Simulation summary

Compound & Space group & System & Theory & Remark & Smallest-magnitude principal component of the indium-115 hyperfine interaction [MHz] & Intermediate-magnitude principal value of the ¹¹⁵In hyperfine tensor [MHz] & ¹¹⁵In HFC tensor principal value of greatest magnitude [MHz] \\
\hline
InP (indium monophosphide) & - & Pt(In) defect, charge +1, spin 1, about Cs symmetry, nucleus: In with 4 P at 2.55 to 2.60 Å, 4.15 Å from the atom with the most spin, mean of 2 alike & HSE06 hybrid DFT & the ground state is unsure; the isotropic part lacks core polarization & 13.3 & 14.3 & 28.4 \\
bixbyite diindium trioxide & Ia-3 & Ag(In) defect, charge +1, spin 1/2, on the In site with 6 O at a mean 2.18 Å, about Ci symmetry, nucleus: In with 6 O at 2.13 to 2.28 Å, 3.37 Å from the atom with the most spin, mean of 2 alike & HSE06 hybrid DFT & the isotropic part lacks core polarization & -58.5 & -59.1 & -61.1 \\